Computed values

| formula | symmetry | case | measured | functional | remark | result |
|---|---|---|---|---|---|---|
| orthorhombic PdSn(100) surface | - | 6.1 Å film | - | rev-vdW-DF2 | doubtful | average DOS within approximately ±0.2 eV of the Fermi level 0.598 states/eV per atom |
| Cd4 O8 Si1 Sn1 | F4̄3m, cubic | - | - | optB88-vdW | - | calculated energy separation between the highest filled and lowest empty states 0.521 eV |
| FeSnAs | Pmn21 | - | - | DFT-PBEsol | - | average DOS within approximately ±0.2 eV of the Fermi level 0.718 states/eV per atom |
| TiNbC2 | R-3m | Zr substituting for Ti, 1 in 7 | - | DFT (r2SCAN) | - | unit-cell edge length a 3.140 Å; unit-cell parameter c 15.37 Å; ⟨d⟩ from the doped site to its 6 NNs 2.265 Å; change in cell volume per atom 1.982 % |
| S1 Se5 Sn4 Te2 | P3m1, trigonal | bismuth on the tellurium site (Bi_Te) (site 1 of 2), 25% Bi | - | PBE+D3(BJ) | - | unit-cell edge length a 3.852 Å; ⟨d⟩ from the doped site to its 3 NNs 2.996 Å; change in cell volume per atom -0.181 % |
| In3GaP4 | R3m | (11-20) surface, 6.1 Å film | - | PBE+D3 | doubtful: it includes the strain energy of another functional's geometry | γ_surf 0.82 J/m^2 |
| TaNbS3Se | P3m1 | Sc substituting for Ta, 1 in 4 | - | DFT (LDA) | - | average DOS within approximately ±0.4 eV of the Fermi level 0.603 states/eV per atom |
| In2 S1 Te1(100) surface | Pmn2₁, orthorhombic | 6.3 Å film | - | r2SCAN+rVV10 | doubtful: it includes the strain energy of another functional's geometry | γ_surf 0.62 J/m^2 |
| Pt1 Sn1 Te4 | P2/m, monoclinic | - | - | r2SCAN+rVV10 | - | average DOS within approximately ±0.4 eV of the Fermi level 0.362 states/eV per atom |
| corundum-type indium sesquioxide | - | neutral indium-site vacancy (V_In), 30-atom cell | - | PBEsol+D3 | - | net μ_spin per cell 3 Bohr magnetons; max. atomic spin moment m_s 0.559 Bohr magnetons |
| CsCl-type CaCd(110) surface | - | 8.0 Å film | - | DFT-PBEsol | - | work function Φ 3.25 eV |
| delta-tungsten mononitride(112̄0) surface | - | 8.5 Å film | - | DFT (r2SCAN) | - | average nearest-neighbor distance 2.132 Å; slab thickness between the outermost nuclei 7.024 Å; minimum atomic pair distance r_min 2.088 Å |
| Co1 F6 K1 Na2 | Fm3̄m, cubic | - | - | PBE+U | doubtful: it includes the strain energy of another functional's geometry | ΔE_mix vs. Fm3̄m K₃CoF₆ and Fm3̄m Na₃CoF₆ 108.8 meV per atom |
| Li2ZrTeO6 | R3 | neutral Li vacancy (site 1 of 2), 40-atom cell, from the pure elements | - | DFT-PBEsol | doubtful: it includes the strain energy of another functional's geometry | formation energy 5.12 eV |
| hafnium dioxide | P2₁2₁2, orthorhombic | - | HfO2 (monoclinic, P21/c): band gap = 5.8 eV | optB88-vdW | - | calculated energy gap 3.65 eV |
| chalcopyrite copper indium selenide(110) surface | - | 6.1 Å film | CuInSe2 (chalcopyrite, I-42d): electron affinity = 4.6 eV (p-type) | DFT-PBEsol | - | electron affinity (EA) 4.54 eV |
| Sr2LaFeO6 | R-3 | K substituting for Sr, 1 in 6 | - | DFT-PBE | - | ΔE_sub 3.93 eV |
| C2 Ta1 V1 | P4/mmm, tetragonal | titanium on the tantalum site (Ti_Ta), 1 in 8 | - | DFT-PBE | - | average DOS within approximately ±0.4 eV of the Fermi level 0.481 states/eV per atom |
| As1 In3 P2(112̄0) surface | P3m1, trigonal | 8.5 Å film | - | DFT (r2SCAN) | - | electron affinity (EA) 3.89 eV |
| Mo1 S4 Zr1 | P6̄m2, hexagonal | neutral sulfur-site vacancy (V_S) (next to 3 Mo), 24-atom cell | - | GFN1-xTB (tight binding) | doubtful: it relaxed to a cell whose proportions differ from the given one's by over 8% | average DOS within approximately ±0.4 eV of the Fermi level 0.376 states/eV per atom |
| In1 N3 Sc1 Y1 | - | slab model of the (010) surface, about 7 Å thick (on the ordered crystal's own axes) | - | DFT-PBE | - | calculated direct band gap 1.384 eV |
| Nb4Zn2AgAl6Si3 | Pmm2 | - | - | PET-OMat-S (machine-learned potential) | doubtful: the cell and its end members may not have kept one structure | ΔE_mix vs. Pmm2 Nb₄Zn₃Al₆Si₃ and Pmm2 Nb₄Ag₃Al₆Si₃ 16.80 meV per atom |
| Al1 N3 Zr2(001) surface | I4/mmm, tetragonal | 6.7 Å film | - | DFT-PBEsol | - | average DOS within approximately ±0.2 eV of the Fermi level 0.346 states/eV per atom |
| Pt1 Se1 Te1 | P3m1, trigonal | neutral antisite tellurium on the platinum sublattice (Te_Pt), 27-atom cell, from the pure elements | - | DFT-PBE | doubtful: it includes the strain energy of another functional's geometry | formation energy 1.99 eV |
| GaAlSb2 | Cm | (010) surface, 8.8 Å film | - | DFT-PBE | - | γ_surf 0.49 J/m^2 |
| arsenic(III) selenide | - | neutral antisite selenium on the arsenic sublattice (Se_As) (6-fold site) in a sheet, 30-atom cell, Se-rich | - | MACE-MPA-0 (machine-learned potential) | - | formation energy 0.71 eV |
| Ge3 Li18 Si5 | P3m1, trigonal | - | - | PBE+D3(BJ) | doubtful: it includes the strain energy of another functional's geometry | ΔE_mix vs. P63/mmc Li₉Ge₄ and P63/mmc Li₉Si₄ 2.578 meV per atom |
| BC8 carbon(001) surface | - | 4.5 Å film, hydrogen-capped | - | DFT-PBEsol | - | VBM depth below vacuum 3.92 eV |
| Ba2 O12 Pb1 Sn1 Sr2 Zr2 | P4̄m2, tetragonal | - | - | DFT-PBEsol | - | calculated energy gap 2.33 eV |
| S1 Se1 W1 | - | neutral sulfur-site vacancy (V_S) (site 2 of 3) in a sheet, 27-atom cell | - | HSE06@PBE | doubtful | VBM depth below vacuum 5.69 eV |
| GeSi5N8 | Pm | neutral Si vacancy (site 5 of 5), 28-atom cell, from the pure elements | - | MACE-MPA-0+D3(BJ) (machine-learned potential) | - | formation energy 11.90 eV |
| Pb6 S1 Se3 Te2 | P3m1, trigonal | lithium on the lead site (Li_Pb) (site 6 of 6), 1 in 18 | - | DFT (r2SCAN) | - | unit-cell edge length a 4.392 Å; unit-cell parameter c 21.64 Å; ⟨d⟩ from the doped site to its 6 NNs 3.009 Å; change in cell volume per atom -1.937 % |